Simulation summary

Calculations on Al4Ge3O12 (C2/m) (temperature: 300) with DFT-r2SCAN yield a c-axis κ_lat at room temperature from first-principles Boltzmann transport (r²SCAN) of 17.23 W m⁻¹ K⁻¹.